Relaxed structures from a DFT study of interstitial N at the Si core of the Frank partial of vacancy type in SiC (P63mc)

They can include metastable forms and reference structures, such as a clean host or a free molecule. Learned potentials proposed many of the starting structures, and made any amorphous part.

The defect in the dipole's cell (C360NSi360, charge -1), relaxed in r2SCAN:
721
Lattice="15.9459 -19.0004 0.0069 16.0182 19.0004 0.1043 0 0 12.3107" pbc="T T T"
Si 21.267 -10.883 0.048
C 14.2 -6.481 0.048
C 21.259 -8.992 0.057
Si 19.478 -8.434 0.05
Si 24.803 -8.045 0.07
C 19.488 -6.547 0.071
Si 15.986 -5.926 0.065
Si 21.244 -5.865 0.074
C 16.033 -4.056 0.099
C 21.26 -4.005 0.092
C 10.71 -3.703 0.066
Si 17.797 -3.435 0.103
Si 12.55 -3.333 0.1
C 17.866 -1.562 0.134
Si 16.128 -0.933 0.149
Si 21.302 -0.916 0.101
C 8.987 2.862 0.12
C 19.482 3.431 0.135
Si 21.243 4.008 0.124
Si 16.032 4.056 0.143
C 10.689 5.6 0.116
Si 7.116 5.744 0.068
C 16.013 5.928 0.117
C 21.274 5.865 0.098
Si 12.46 6.369 0.117
Si 17.774 6.571 0.108
C 7.129 7.651 0.067
C 12.472 8.246 0.098
C 17.773 8.463 0.089
Si 10.662 8.674 0.088
Si 15.996 9.074 0.091
C 10.668 10.553 0.069
C 12.691 -1.508 0.18
Si 10.979 -0.87 0.232
C 16.121 0.932 0.18
C 21.187 0.921 0.2
Si 14.386 1.55 0.2
Si 19.487 1.558 0.17
C 14.293 3.409 0.157
Si 10.733 3.742 0.152
C 11.042 0.918 0.29
Si 9.221 1.023 0.398
Si 6.349 0.232 1.227
C 7.999 -3.314 1.409
Si 4.454 -2.305 1.426
C 4.488 -0.356 1.353
Si 0.775 0.323 1.442
C 16.777 -16.754 1.48
C 18.617 -14.199 1.525
C 13.263 -13.993 1.512
Si 15.041 -13.468 1.521
C 15.057 -11.549 1.546
C 9.73 -11.08 1.521
Si 13.295 -10.809 1.538
C 7.947 -8.378 1.503
Si 11.518 -8.139 1.54
C 6.167 -5.67 1.481
Si 7.972 -5.22 1.465
C 2.628 -2.902 1.456
C 23.813 0.871 1.483
C 6.346 2.285 1.483
Si 2.656 2.877 1.477
Si 20.404 -13.519 1.551
C 20.404 -11.587 1.576
Si 18.609 -10.995 1.564
C 18.602 -9.095 1.582
C 13.272 -8.916 1.555
C 23.931 -8.753 1.605
Si 16.834 -8.453 1.577
Si 22.132 -8.293 1.598
C 16.849 -6.563 1.601
C 22.145 -6.414 1.61
C 11.523 -6.257 1.557
Si 18.615 -5.935 1.611
Si 13.343 -5.827 1.59
Si 23.906 -5.666 1.605
C 18.65 -4.062 1.636
C 13.4 -3.978 1.635
C 23.926 -3.808 1.602
Si 15.184 -3.415 1.644
Si 20.402 -3.403 1.635
Si 9.817 -3.009 1.609
Si 25.654 -2.953 1.603
C 29.12 -2.962 1.592
N 25.587 -1.231 1.587
Si 23.893 -0.905 1.563
C 30.883 -0.315 1.567
C 27.382 2.727 1.555
Si 29.16 3.051 1.581
Si 8.035 3.305 1.633
Si 23.902 3.777 1.582
C 8.028 5.215 1.62
C 23.937 5.641 1.598
Si 25.758 6.021 1.603
Si 9.777 6.093 1.646
Si 20.42 6.512 1.638
C 9.799 7.975 1.63
Si 7.984 8.371 1.608
C 15.129 8.416 1.634
C 20.421 8.395 1.621
Si 23.998 8.731 1.611
Si 13.335 8.932 1.633
Si 18.66 9.077 1.624
C 13.328 10.827 1.614
C 18.645 10.976 1.609
Si 11.52 11.282 1.609
Si 22.205 11.419 1.604
Si 16.862 11.63 1.61
C 11.509 13.184 1.599
C 16.844 13.551 1.594
Si 13.225 14.07 1.596
Si 18.64 14.174 1.585
Si 14.97 16.747 1.575
C 15.275 -1.551 1.688
C 20.475 -1.539 1.666
Si 13.549 -0.914 1.717
Si 18.722 -0.934 1.678
Si 26.927 0.085 1.712
C 13.566 0.927 1.749
C 18.693 0.932 1.728
Si 22.104 1.507 1.707
Si 16.957 1.563 1.72
C 11.679 3.319 1.703
C 16.896 3.439 1.685
C 22.099 3.355 1.653
Si 13.411 3.987 1.692
Si 18.643 4.057 1.676
C 13.374 5.837 1.66
C 18.644 5.933 1.65
Si 15.129 6.532 1.653
C 9.949 -1.178 1.8
Si 11.827 1.505 1.804
C 8.762 -0.068 2.045
C 7.28 -0.558 2.611
Si 25.075 1.258 2.8
Si 7.179 -2.508 2.903
Si 3.558 0.306 2.927
C 14.034 -16.696 3.014
Si 15.86 -16.1 3.023
Si 12.401 -13.269 3.047
Si 8.85 -7.843 3.042
C 8.835 -5.943 3.021
Si 5.314 -4.945 3.013
C 5.345 -3.001 2.974
C 1.713 -0.326 2.969
C 3.582 2.237 3.006
Si 5.399 2.907 3.03
C 15.917 -14.168 3.055
Si 17.712 -13.556 3.068
C 17.722 -11.634 3.097
C 12.396 -11.357 3.075
Si 15.949 -10.961 3.091
Si 21.267 -10.883 3.122
Si 10.641 -10.559 3.064
C 15.941 -9.065 3.111
C 21.259 -8.992 3.128
C 10.604 -8.666 3.073
Si 14.183 -8.359 3.103
Si 19.478 -8.433 3.126
Si 24.803 -8.044 3.143
C 14.2 -6.481 3.127
C 19.489 -6.546 3.145
C 24.812 -6.174 3.144
Si 15.986 -5.926 3.144
Si 21.246 -5.864 3.15
Si 10.663 -5.567 3.096
C 10.71 -3.703 3.144
Si 23.009 -3.321 3.146
Si 29.946 0.335 3.104
C 24.765 3.08 3.101
Si 26.606 3.408 3.094
C 5.382 4.871 3.083
Si 7.116 5.744 3.146
Si 23.086 6.327 3.14
C 7.129 7.652 3.144
C 23.081 8.207 3.148
C 21.308 10.85 3.145
Si 19.542 11.587 3.145
C 14.155 13.478 3.139
C 19.531 13.507 3.127
Si 15.932 14.183 3.132
C 15.907 16.111 3.116
Si 17.726 16.75 3.098
Si 26.546 -5.301 3.154
C 16.034 -4.056 3.177
C 21.265 -4.004 3.163
Si 17.798 -3.436 3.18
C 26.541 -3.403 3.158
Si 12.55 -3.334 3.178
Si 28.204 -2.385 3.164
C 17.869 -1.563 3.215
C 23.096 -1.469 3.153
Si 16.131 -0.935 3.228
Si 21.341 -0.92 3.223
C 28.113 -0.393 3.152
C 8.987 2.863 3.198
C 14.295 3.408 3.234
C 19.505 3.423 3.214
Si 10.732 3.742 3.23
Si 21.268 3.983 3.199
Si 16.034 4.055 3.221
C 26.616 5.314 3.154
C 10.689 5.6 3.193
C 21.284 5.849 3.174
C 16.013 5.927 3.195
Si 12.459 6.37 3.195
Si 17.774 6.57 3.186
C 12.471 8.246 3.175
C 17.772 8.462 3.166
Si 10.662 8.674 3.168
Si 21.327 8.958 3.155
Si 15.996 9.074 3.169
C 10.668 10.553 3.151
C 15.98 10.975 3.152
Si 14.181 11.542 3.151
C 12.69 -1.509 3.258
Si 10.979 -0.87 3.309
C 16.124 0.93 3.257
C 21.35 0.923 3.304
Si 14.389 1.55 3.277
Si 19.576 1.554 3.263
C 11.041 0.918 3.367
Si 9.22 1.023 3.475
Si 6.349 0.232 4.305
C 4.488 -0.356 4.431
Si 7.972 -5.22 4.542
C 7.998 -3.314 4.486
C 2.629 -2.902 4.535
Si 4.455 -2.304 4.504
Si 0.783 0.323 4.522
C 25.323 0.413 4.503
C 16.78 -16.752 4.558
C 18.619 -14.199 4.604
C 13.239 -14.03 4.585
Si 15.034 -13.485 4.596
Si 20.405 -13.518 4.629
C 15.047 -11.563 4.623
C 9.732 -11.081 4.603
Si 18.61 -10.995 4.642
Si 13.292 -10.811 4.619
C 13.271 -8.919 4.636
C 7.947 -8.379 4.581
Si 11.518 -8.14 4.618
C 11.523 -6.258 4.635
C 6.167 -5.67 4.558
Si 24.24 -1.113 4.607
C 30.899 -0.311 4.648
Si 27.234 0.486 4.623
C 6.346 2.285 4.56
C 27.382 2.519 4.644
Si 2.658 2.878 4.554
Si 23.917 3.778 4.641
C 20.404 -11.587 4.653
C 18.603 -9.094 4.659
C 23.929 -8.752 4.682
Si 16.835 -8.452 4.656
Si 22.123 -8.307 4.675
C 16.85 -6.563 4.679
C 22.124 -6.441 4.687
Si 18.617 -5.935 4.687
Si 13.343 -5.828 4.669
Si 23.875 -5.72 4.685
C 18.653 -4.062 4.711
C 13.4 -3.979 4.712
C 23.854 -3.908 4.683
Si 15.184 -3.416 4.721
Si 20.406 -3.403 4.71
Si 9.817 -3.009 4.686
Si 25.509 -2.996 4.664
C 29.14 -2.974 4.694
Si 29.194 3.023 4.661
Si 8.035 3.305 4.711
C 22.116 3.357 4.743
Si 18.65 4.054 4.75
C 8.028 5.215 4.697
C 23.945 5.64 4.664
C 13.373 5.837 4.737
C 18.646 5.93 4.725
Si 25.763 6.022 4.685
Si 9.777 6.092 4.724
Si 15.128 6.532 4.73
Si 20.423 6.506 4.709
C 9.799 7.975 4.708
Si 7.984 8.371 4.686
C 15.128 8.417 4.711
C 20.422 8.391 4.695
Si 23.998 8.729 4.688
Si 13.334 8.933 4.711
Si 18.66 9.076 4.701
C 13.327 10.828 4.694
C 18.646 10.975 4.687
Si 11.519 11.283 4.692
Si 22.206 11.419 4.681
Si 16.863 11.63 4.688
C 11.512 13.188 4.689
C 16.846 13.551 4.673
Si 13.232 14.066 4.685
Si 18.641 14.174 4.663
Si 14.982 16.748 4.661
C 15.275 -1.553 4.765
C 20.479 -1.541 4.753
Si 13.548 -0.915 4.794
Si 18.729 -0.937 4.758
C 13.566 0.926 4.824
C 18.716 0.929 4.791
Si 16.971 1.562 4.786
C 11.679 3.319 4.78
C 16.902 3.438 4.759
Si 13.41 3.987 4.768
C 9.948 -1.178 4.877
Si 11.826 1.505 4.88
Si 22.21 1.51 4.919
C 8.761 -0.068 5.122
C 7.28 -0.558 5.689
Si 24.493 1.264 5.932
Si 7.179 -2.508 5.981
Si 3.56 0.306 6.007
C 14.045 -16.691 6.101
Si 15.871 -16.098 6.104
C 15.915 -14.17 6.133
Si 17.712 -13.555 6.146
Si 12.385 -13.295 6.127
Si 10.64 -10.561 6.142
Si 8.851 -7.844 6.119
C 8.835 -5.944 6.098
Si 5.314 -4.945 6.09
C 5.346 -3.001 6.052
C 1.717 -0.325 6.051
C 3.583 2.238 6.085
Si 5.399 2.908 6.109
C 17.72 -11.635 6.174
C 12.387 -11.376 6.151
Si 15.945 -10.967 6.168
Si 21.266 -10.886 6.202
C 15.94 -9.069 6.188
C 21.256 -8.999 6.209
C 10.605 -8.668 6.152
Si 14.183 -8.36 6.181
Si 19.477 -8.434 6.204
Si 24.804 -8.048 6.224
C 14.201 -6.482 6.205
C 19.486 -6.546 6.224
C 24.808 -6.18 6.224
Si 15.987 -5.927 6.221
Si 21.243 -5.866 6.228
Si 10.664 -5.567 6.173
Si 26.529 -5.275 6.223
C 21.259 -4 6.244
C 10.71 -3.703 6.222
Si 23.002 -3.32 6.217
C 26.498 -3.343 6.217
Si 28.171 -2.345 6.211
C 23.167 -1.427 6.192
C 28.087 -0.278 6.189
Si 29.969 0.353 6.189
C 24.713 3.087 6.18
Si 26.556 3.319 6.192
C 5.382 4.871 6.161
C 26.607 5.251 6.218
Si 7.117 5.744 6.224
C 21.281 5.851 6.249
Si 23.083 6.325 6.21
C 7.129 7.651 6.222
C 23.08 8.205 6.223
C 17.772 8.462 6.242
Si 10.662 8.673 6.246
Si 21.326 8.957 6.23
Si 15.996 9.074 6.245
C 10.667 10.551 6.229
C 21.308 10.849 6.222
C 15.981 10.975 6.23
Si 14.181 11.542 6.231
Si 19.542 11.587 6.222
C 14.159 13.477 6.223
C 19.532 13.508 6.205
Si 15.935 14.183 6.212
C 15.912 16.112 6.2
Si 17.729 16.751 6.179
C 16.034 -4.056 6.254
Si 17.799 -3.436 6.256
Si 12.549 -3.334 6.255
C 17.869 -1.563 6.291
C 12.688 -1.509 6.334
Si 16.131 -0.935 6.303
Si 21.369 -0.914 6.289
C 16.128 0.93 6.324
Si 14.391 1.549 6.349
Si 19.549 1.551 6.346
C 8.986 2.863 6.275
C 14.295 3.408 6.309
C 19.5 3.422 6.291
Si 10.732 3.742 6.307
Si 21.262 3.988 6.275
Si 16.034 4.055 6.295
C 10.689 5.6 6.271
C 16.012 5.927 6.27
Si 12.459 6.369 6.272
Si 17.774 6.57 6.26
C 12.471 8.246 6.253
Si 10.978 -0.87 6.386
C 11.04 0.918 6.444
C 21.284 0.916 6.411
Si 9.22 1.023 6.552
Si 6.349 0.232 7.384
C 4.489 -0.356 7.511
C 16.78 -16.753 7.639
C 6.167 -5.671 7.636
Si 7.972 -5.22 7.62
C 7.999 -3.314 7.564
C 2.631 -2.901 7.614
Si 4.456 -2.304 7.582
Si 0.782 0.323 7.604
C 25.26 0.459 7.561
C 6.346 2.285 7.638
Si 2.659 2.877 7.633
C 18.617 -14.2 7.681
C 13.233 -14.034 7.666
Si 15.03 -13.487 7.676
Si 20.404 -13.519 7.707
C 15.044 -11.566 7.702
C 20.403 -11.589 7.732
C 9.733 -11.093 7.676
Si 18.609 -10.996 7.72
Si 13.287 -10.819 7.696
C 18.602 -9.095 7.737
C 13.27 -8.924 7.712
Si 16.834 -8.455 7.733
C 7.948 -8.381 7.657
Si 11.518 -8.14 7.695
C 11.523 -6.258 7.712
Si 13.343 -5.827 7.746
Si 24.232 -1.106 7.713
C 30.891 -0.309 7.732
Si 27.187 0.529 7.692
C 27.366 2.522 7.736
Si 29.186 3.025 7.747
Si 23.884 3.796 7.729
C 23.935 5.648 7.743
Si 18.642 14.174 7.741
Si 14.973 16.753 7.736
C 23.928 -8.755 7.76
Si 22.122 -8.309 7.753
C 16.849 -6.565 7.757
C 22.123 -6.441 7.765
Si 18.615 -5.936 7.766
Si 23.872 -5.716 7.761
C 18.65 -4.063 7.79
C 13.4 -3.979 7.789
C 23.848 -3.898 7.76
Si 15.184 -3.416 7.797
Si 20.403 -3.404 7.789
Si 9.817 -3.009 7.764
Si 25.501 -2.981 7.759
C 29.114 -2.943 7.754
C 15.272 -1.552 7.839
C 20.491 -1.544 7.82
Si 18.731 -0.937 7.829
Si 8.035 3.305 7.789
C 16.894 3.439 7.835
C 22.092 3.364 7.825
Si 13.41 3.987 7.844
Si 18.641 4.058 7.823
C 8.028 5.215 7.775
C 13.373 5.837 7.814
C 18.642 5.934 7.8
Si 25.759 6.003 7.76
Si 9.777 6.091 7.802
Si 15.128 6.533 7.807
Si 20.416 6.515 7.782
C 9.799 7.973 7.786
Si 7.984 8.369 7.764
C 15.127 8.418 7.788
C 20.419 8.397 7.77
Si 23.997 8.727 7.762
Si 13.332 8.934 7.788
Si 18.658 9.078 7.777
C 13.323 10.831 7.771
C 18.646 10.976 7.764
Si 11.515 11.291 7.764
Si 22.206 11.419 7.758
Si 16.863 11.631 7.765
C 11.502 13.206 7.756
C 16.848 13.552 7.752
Si 13.223 14.08 7.755
Si 13.547 -0.914 7.869
C 13.565 0.927 7.898
C 18.686 0.928 7.868
Si 16.953 1.562 7.863
C 11.678 3.319 7.857
C 9.949 -1.178 7.955
Si 11.826 1.505 7.956
Si 22.162 1.518 7.998
C 8.762 -0.068 8.2
C 7.281 -0.558 8.767
Si 24.463 1.272 9.044
C 5.346 -3.001 9.13
Si 7.18 -2.508 9.059
C 1.71 -0.325 9.131
Si 3.558 0.306 9.086
C 14.035 -16.691 9.181
Si 15.865 -16.099 9.184
C 15.911 -14.171 9.211
Si 17.71 -13.556 9.224
Si 12.379 -13.297 9.21
C 12.384 -11.378 9.23
Si 15.943 -10.968 9.247
Si 10.638 -10.56 9.217
C 10.604 -8.667 9.226
Si 8.85 -7.844 9.197
C 8.835 -5.944 9.176
Si 5.315 -4.945 9.168
C 3.583 2.237 9.164
Si 5.399 2.907 9.187
C 5.382 4.87 9.239
C 17.719 -11.635 9.252
Si 21.266 -10.887 9.279
C 15.939 -9.07 9.265
C 21.256 -8.999 9.287
Si 14.182 -8.362 9.257
Si 19.477 -8.434 9.282
Si 24.804 -8.049 9.3
C 14.2 -6.483 9.282
C 19.486 -6.547 9.303
C 24.806 -6.181 9.298
Si 15.986 -5.927 9.298
Si 21.242 -5.868 9.306
Si 10.664 -5.567 9.251
Si 26.527 -5.276 9.3
C 16.032 -4.057 9.331
C 21.257 -4.003 9.323
C 10.71 -3.703 9.299
Si 17.796 -3.437 9.334
Si 12.55 -3.333 9.332
Si 22.997 -3.321 9.299
C 26.492 -3.346 9.301
Si 28.155 -2.336 9.288
C 23.155 -1.424 9.282
C 28.032 -0.271 9.269
Si 29.941 0.355 9.272
C 24.69 3.095 9.258
Si 26.541 3.321 9.287
Si 21.235 4.012 9.348
C 26.598 5.252 9.299
C 10.689 5.6 9.349
Si 7.117 5.743 9.301
C 16.012 5.929 9.348
C 21.271 5.869 9.321
Si 23.073 6.342 9.287
Si 12.46 6.369 9.35
Si 17.773 6.572 9.338
C 7.129 7.65 9.3
C 12.471 8.245 9.331
C 23.076 8.216 9.298
C 17.772 8.464 9.32
Si 10.662 8.672 9.321
Si 21.323 8.961 9.307
Si 15.996 9.075 9.323
C 10.667 10.55 9.302
C 21.306 10.852 9.299
C 15.979 10.976 9.307
Si 14.18 11.544 9.305
Si 19.542 11.588 9.3
C 14.155 13.483 9.292
C 19.532 13.508 9.283
Si 15.932 14.185 9.287
C 15.906 16.114 9.273
Si 17.726 16.751 9.256
C 17.861 -1.565 9.359
C 12.69 -1.508 9.412
Si 16.125 -0.934 9.377
Si 21.354 -0.915 9.365
C 16.112 0.931 9.401
Si 14.382 1.55 9.426
Si 19.512 1.556 9.415
C 8.987 2.862 9.353
C 14.292 3.409 9.387
C 19.482 3.428 9.365
Si 10.733 3.742 9.385
Si 16.031 4.057 9.372
Si 10.979 -0.869 9.464
C 11.042 0.919 9.522
C 21.239 0.917 9.475
Si 9.221 1.023 9.63
Si 6.349 0.232 10.461
C 7.999 -3.314 10.642
C 4.488 -0.357 10.588
C 16.776 -16.753 10.716
C 13.228 -14.034 10.746
C 9.729 -11.077 10.749
C 7.946 -8.379 10.735
C 6.167 -5.67 10.714
Si 7.972 -5.221 10.698
C 2.628 -2.902 10.69
Si 4.455 -2.305 10.659
Si 0.768 0.324 10.683
C 25.204 0.463 10.702
C 6.346 2.285 10.716
Si 2.656 2.877 10.711
C 18.617 -14.2 10.758
Si 15.026 -13.488 10.756
Si 20.404 -13.519 10.784
C 15.043 -11.565 10.78
C 20.404 -11.587 10.81
Si 18.61 -10.995 10.797
Si 13.287 -10.816 10.773
C 18.602 -9.095 10.815
C 13.269 -8.922 10.788
C 23.929 -8.753 10.838
Si 16.834 -8.453 10.81
Si 22.123 -8.308 10.83
Si 11.517 -8.14 10.772
C 16.849 -6.564 10.834
C 22.123 -6.441 10.843
C 11.523 -6.258 10.789
Si 18.615 -5.937 10.845
Si 13.343 -5.827 10.823
Si 23.874 -5.72 10.836
C 23.85 -3.906 10.835
Si 9.817 -3.009 10.842
C 29.12 -2.951 10.817
Si 24.211 -1.12 10.821
C 30.863 -0.309 10.814
Si 27.142 0.53 10.821
C 27.354 2.519 10.818
Si 29.173 3.022 10.832
Si 23.865 3.834 10.798
C 23.926 5.675 10.814
Si 25.752 6.025 10.837
Si 7.984 8.37 10.841
Si 23.995 8.731 10.841
C 13.327 10.828 10.847
C 18.645 10.977 10.842
Si 11.519 11.283 10.837
Si 22.205 11.419 10.837
Si 16.862 11.631 10.843
C 11.509 13.188 10.822
C 16.845 13.552 10.827
Si 13.224 14.075 10.826
Si 18.64 14.174 10.818
Si 14.967 16.753 10.81
C 18.648 -4.065 10.869
C 13.4 -3.978 10.867
Si 15.184 -3.415 10.876
Si 20.398 -3.409 10.867
Si 25.503 -2.993 10.852
C 15.275 -1.551 10.918
C 20.456 -1.55 10.879
Si 13.549 -0.914 10.949
Si 18.709 -0.935 10.899
C 18.658 0.93 10.939
Si 16.936 1.565 10.939
Si 8.035 3.305 10.867
C 11.679 3.319 10.936
C 16.889 3.441 10.914
C 22.064 3.406 10.885
Si 13.41 3.987 10.924
Si 18.636 4.062 10.904
C 8.029 5.215 10.853
C 13.374 5.837 10.893
C 18.641 5.936 10.88
Si 9.777 6.092 10.879
Si 15.129 6.532 10.886
Si 20.417 6.516 10.866
C 9.799 7.974 10.863
C 15.128 8.417 10.866
C 20.42 8.398 10.851
Si 13.334 8.932 10.865
Si 18.659 9.078 10.856
C 9.949 -1.178 11.033
C 13.566 0.928 10.98
Si 11.827 1.505 11.036
Si 22.08 1.559 11.021
C 8.763 -0.068 11.278
C 7.281 -0.558 11.844
Si 24.239 1.384 12.027
Si 7.18 -2.508 12.136
Si 5.314 -4.945 12.246
C 5.346 -3.001 12.207
C 1.71 -0.326 12.204
Si 3.557 0.305 12.161
C 3.582 2.237 12.24
C 14.031 -16.69 12.257
Si 15.858 -16.1 12.261
C 15.915 -14.169 12.288
Si 17.71 -13.556 12.299
Si 12.379 -13.285 12.293
C 17.721 -11.634 12.328
C 12.388 -11.366 12.308
Si 15.947 -10.961 12.322
Si 10.639 -10.559 12.295
C 15.94 -9.065 12.34
C 10.603 -8.666 12.305
Si 14.182 -8.359 12.333
Si 8.85 -7.844 12.275
C 8.835 -5.943 12.254
Si 10.663 -5.567 12.328
C 23.073 -1.47 12.321
Si 5.399 2.907 12.264
C 24.695 3.141 12.3
C 5.382 4.87 12.316
C 15.904 16.112 12.347
Si 17.724 16.75 12.332
C 24.81 -6.176 12.376
Si 26.542 -5.303 12.368
C 26.529 -3.408 12.357
Si 23 -3.323 12.371
Si 28.163 -2.365 12.351
C 27.983 -0.321 12.372
Si 29.904 0.357 12.369
Si 26.553 3.358 12.365
C 26.59 5.293 12.36
Si 23.079 6.332 12.377
C 23.08 8.211 12.382
Si 21.326 8.959 12.389
C 21.307 10.85 12.378
C 15.98 10.975 12.385
Si 14.18 11.542 12.382
Si 19.542 11.587 12.378
C 14.154 13.48 12.367
C 19.531 13.508 12.36
Si 15.931 14.184 12.363
